According to r2SCAN+U shifted to the HSE06 gap, CdF₆FeTl₂ (Immm) has a long-wavelength limit of the optical refractive index n∞ of 1.80, an electronic dielectric constant of 3.25, a real refractive index (589 nm) of 1.84, a Δn(λ → ∞) of 0.005, a double refraction for 589 nm light of 0.005 and a threshold energy for direct absorption of 1 per micrometer of 4.59 eV.
According to r2SCAN+rVV10 shifted to the HSE06 gap, BaCuSbSe₃ (Pbam) has a long-wavelength limit of the optical refractive index n∞ of 2.72, an electronic dielectric constant of 7.40, a real refractive index (589 nm) of 3.23, a Δn(λ → ∞) of 0.009, a double refraction for 589 nm light of 0.036 and a threshold energy for direct absorption of 1 per micrometer of 1.93 eV.
According to r2SCAN shifted to the HSE06 gap, AgBaLiS₂ (Cmme) has a long-wavelength limit of the optical refractive index n∞ of 2.35, an electronic dielectric constant of 5.54, a real refractive index (589 nm) of 2.52, a Δn(λ → ∞) of 0.034, a double refraction for 589 nm light of 0.054 and a threshold energy for direct absorption of 1 per micrometer of 2.46 eV.
According to r2SCAN shifted to the HSE06 gap+SOC, K2BiInS4 (P2/m) has a long-wavelength limit of the optical refractive index n∞ of 2.57, an electronic dielectric constant of 6.60, a real refractive index (589 nm) of 2.86, a Δn(λ → ∞) of 0.230, a double refraction for 589 nm light of 0.343 and a threshold energy for direct absorption of 1 per micrometer of 2.49 eV.
At the r2SCAN+rVV10 shifted to the HSE06 gap level, SnBr₄·5H₂O (C2/c) shows a long-wavelength limit of the optical refractive index n∞ of 1.77, an electronic dielectric constant of 3.12, a real refractive index (589 nm) of 1.81, a Δn(λ → ∞) of 0.071, a double refraction for 589 nm light of 0.082 and a constringence of 24.
According to r2SCAN+rVV10 shifted to the HSE06 gap, K2YInCl6 (R3) has a long-wavelength limit of the optical refractive index n∞ of 1.73, an electronic dielectric constant of 2.99, a real refractive index (589 nm) of 1.77, a Δn(λ → ∞) of 0.011, a double refraction for 589 nm light of 0.010 and a constringence of 23.
At the r2SCAN+rVV10 shifted to the HSE06 gap level, BaInNaSe₃ (Cmcm) shows a long-wavelength limit of the optical refractive index n∞ of 2.39, an electronic dielectric constant of 5.71, a real refractive index (589 nm) of 2.68, a Δn(λ → ∞) of 0.043, a double refraction for 589 nm light of 0.075 and a threshold energy for direct absorption of 1 per micrometer of 2.06 eV.
At the r2SCAN shifted to the HSE06 gap level, RhAsTe (Pca21) shows a long-wavelength limit of the optical refractive index n∞ of 4.46, an electronic dielectric constant of 19.9, a real refractive index (589 nm) of 5.82, a Δn(λ → ∞) of 0.071, a double refraction for 589 nm light of 0.313 and a threshold energy for direct absorption of 1 per micrometer of 1.39 eV.
According to r2SCAN+rVV10 shifted to the HSE06 gap, CsLaS2 (R-3m) has a long-wavelength limit of the optical refractive index n∞ of 2.13, an electronic dielectric constant of 4.55, a real refractive index (589 nm) of 2.23, a Δn(λ → ∞) of 0.077, a double refraction for 589 nm light of 0.095 and a constringence of 15.
According to r2SCAN+rVV10 shifted to the HSE06 gap, BaP₂Sn₂ (P4₂mc) has a long-wavelength limit of the optical refractive index n∞ of 3.27, an electronic dielectric constant of 10.7, a real refractive index (589 nm) of 4.15, a Δn(λ → ∞) of 0.278, a double refraction for 589 nm light of 0.381 and a threshold energy for direct absorption of 1 per micrometer of 1.68 eV.
According to r2SCAN shifted to the HSE06 gap, KHC₃O₂ (P2₁/c) has a long-wavelength limit of the optical refractive index n∞ of 1.83, an electronic dielectric constant of 3.36, a real refractive index (589 nm) of 1.96, a Δn(λ → ∞) of 0.498, a double refraction for 589 nm light of 0.644 and a constringence of 5.8.
According to r2SCAN shifted to the HSE06 gap, BiMg₂O₆Y (R3) has a long-wavelength limit of the optical refractive index n∞ of 2.00, an electronic dielectric constant of 4.02, a real refractive index (589 nm) of 2.08, a Δn(λ → ∞) of 0.066, a double refraction for 589 nm light of 0.074 and a constringence of 17.
At the r2SCAN+rVV10 shifted to the HSE06 gap level, CsKTe5 (Cm) shows a long-wavelength limit of the optical refractive index n∞ of 3.38, an electronic dielectric constant of 11.4, a real refractive index (589 nm) of 4.05, a Δn(λ → ∞) of 0.747, a double refraction for 589 nm light of 2.855 and a threshold energy for direct absorption of 1 per micrometer of 1.25 eV.
At the r2SCAN shifted to the HSE06 gap+SOC level, AgBiOSe (Pca2₁) shows a long-wavelength limit of the optical refractive index n∞ of 3.32, an electronic dielectric constant of 11.0, a real refractive index (589 nm) of 4.25, a Δn(λ → ∞) of 0.142, a double refraction for 589 nm light of 0.167 and a threshold energy for direct absorption of 1 per micrometer of 1.57 eV.
According to r2SCAN shifted to the HSE06 gap, CuIrS₄Si (Imma) has a long-wavelength limit of the optical refractive index n∞ of 3.04, an electronic dielectric constant of 9.27, a real refractive index (589 nm) of 3.45, a Δn(λ → ∞) of 0.087, a double refraction for 589 nm light of 0.048 and a threshold energy for direct absorption of 1 per micrometer of 2.18 eV.
At the r2SCAN+rVV10 shifted to the HSE06 gap level, AsBa₆Br₃N₂ (C2/m) shows a long-wavelength limit of the optical refractive index n∞ of 2.28, an electronic dielectric constant of 5.21, a real refractive index (589 nm) of 2.57, a Δn(λ → ∞) of 0.052, a double refraction for 589 nm light of 0.116 and a threshold energy for direct absorption of 1 per micrometer of 2.16 eV.
According to r2SCAN+rVV10 shifted to the HSE06 gap, BiCsHgTe₃ (Cmcm) has a long-wavelength limit of the optical refractive index n∞ of 3.38, an electronic dielectric constant of 11.5, a real refractive index (589 nm) of 3.95, a Δn(λ → ∞) of 0.797, a double refraction for 589 nm light of 0.980 and a threshold energy for direct absorption of 1 per micrometer of 1.47 eV.
At the r2SCAN+rVV10 shifted to the HSE06 gap level, BaYAuTeSe2 (Cmcm) shows a long-wavelength limit of the optical refractive index n∞ of 2.77, an electronic dielectric constant of 7.66, a real refractive index (589 nm) of 3.12, a Δn(λ → ∞) of 0.088, a double refraction for 589 nm light of 0.171 and a threshold energy for direct absorption of 1 per micrometer of 1.79 eV.
According to r2SCAN+rVV10 shifted to the HSE06 gap, C₁₂H₆Br₄O₄S (C2/c) has a long-wavelength limit of the optical refractive index n∞ of 1.87, an electronic dielectric constant of 3.51, a real refractive index (589 nm) of 1.93, a Δn(λ → ∞) of 0.227, a double refraction for 589 nm light of 0.249 and a constringence of 20.
At the r2SCAN shifted to the HSE06 gap level, Cu₂IrLi₂O₆ (C2/m) shows a long-wavelength limit of the optical refractive index n∞ of 2.95, an electronic dielectric constant of 8.71, a real refractive index (589 nm) of 4.47, a Δn(λ → ∞) of 1.112, a double refraction for 589 nm light of 3.184 and a threshold energy for direct absorption of 1 per micrometer of 1.79 eV.
According to r2SCAN+rVV10 shifted to the HSE06 gap, Br₄CdSn (C2/m) has a long-wavelength limit of the optical refractive index n∞ of 2.18, an electronic dielectric constant of 4.74, a real refractive index (589 nm) of 2.29, a Δn(λ → ∞) of 0.095, a double refraction for 589 nm light of 0.106 and a constringence of 14.
According to r2SCAN shifted to the HSE06 gap, AcInLi₂O₄ (I-42m) has a long-wavelength limit of the optical refractive index n∞ of 1.92, an electronic dielectric constant of 3.67, a real refractive index (589 nm) of 1.96, a Δn(λ → ∞) of 0.047, a double refraction for 589 nm light of 0.052 and a constringence of 32.
At the r2SCAN shifted to the HSE06 gap level, YCm3(PO4)4 (Cm) shows a long-wavelength limit of the optical refractive index n∞ of 1.73, an electronic dielectric constant of 3.01, a real refractive index (589 nm) of 1.75, a Δn(λ → ∞) of 0.068, a double refraction for 589 nm light of 0.070 and a constringence of 80.
At the r2SCAN shifted to the HSE06 gap level, BiO₇Ru₂Y (Imma) shows a long-wavelength limit of the optical refractive index n∞ of 3.21, an electronic dielectric constant of 10.3, a real refractive index (589 nm) of 2.39, a Δn(λ → ∞) of 0.264, a double refraction for 589 nm light of 0.531 and a threshold energy for direct absorption of 1 per micrometer of 1.56 eV.
According to r2SCAN shifted to the HSE06 gap, F₃Rb₂Tl (C2/m) has a long-wavelength limit of the optical refractive index n∞ of 1.64, an electronic dielectric constant of 2.68, a real refractive index (589 nm) of 1.66, a Δn(λ → ∞) of 0.009, a double refraction for 589 nm light of 0.012 and a constringence of 33.
At the r2SCAN+rVV10 shifted to the HSE06 gap level, Rb3VTe3Se (R3m) shows a long-wavelength limit of the optical refractive index n∞ of 2.42, an electronic dielectric constant of 5.84, a real refractive index (589 nm) of 2.80, a Δn(λ → ∞) of 0.142, a double refraction for 589 nm light of 0.085 and a threshold energy for direct absorption of 1 per micrometer of 1.52 eV.
According to r2SCAN shifted to the HSE06 gap, BiKO₈S₂ (R32) has a long-wavelength limit of the optical refractive index n∞ of 1.73, an electronic dielectric constant of 3.01, a real refractive index (589 nm) of 1.76, a Δn(λ → ∞) of 0.036, a double refraction for 589 nm light of 0.038 and a constringence of 41.
According to r2SCAN shifted to the HSE06 gap, AsO₆Sr₂Y (Fm-3m) has a long-wavelength limit of the optical refractive index n∞ of 1.89, an electronic dielectric constant of 3.57, a real refractive index (589 nm) of 1.91, a constringence of 51, a threshold energy for direct absorption of 1 per micrometer of 6.74 eV and a calculated absorption edge offset above Eg of 0.91 eV.
According to r2SCAN+U shifted to the HSE06 gap, Li4Fe3AlO8 (R-3m) has a long-wavelength limit of the optical refractive index n∞ of 1.99, an electronic dielectric constant of 3.94, a real refractive index (589 nm) of 2.05, a Δn(λ → ∞) of 0.143, a double refraction for 589 nm light of 0.170 and a constringence of 20.
According to r2SCAN+rVV10 shifted to the HSE06 gap, AsP3 (Cm) has a long-wavelength limit of the optical refractive index n∞ of 3.08, an electronic dielectric constant of 9.47, a real refractive index (589 nm) of 3.49, a Δn(λ → ∞) of 0.623, a double refraction for 589 nm light of 0.731 and a threshold energy for direct absorption of 1 per micrometer of 2.27 eV.
According to r2SCAN+rVV10 shifted to the HSE06 gap, CuHO₆P₂ (C2/c) has a long-wavelength limit of the optical refractive index n∞ of 1.68, an electronic dielectric constant of 2.81, a real refractive index (589 nm) of 1.70, a Δn(λ → ∞) of 0.035, a double refraction for 589 nm light of 0.029 and a constringence of 41.
At the r2SCAN+U shifted to the HSE06 gap level, Ba3Sn2VO9 (C2/m) shows a long-wavelength limit of the optical refractive index n∞ of 2.06, an electronic dielectric constant of 4.24, a real refractive index (589 nm) of 2.11, a Δn(λ → ∞) of 0.072, a double refraction for 589 nm light of 0.085 and a constringence of 28.